Task: estimate the PBEsol result for monoclinic VNbO₅ in Pm, #6.
Answer: formation energy per atom -2.46 eV atom⁻¹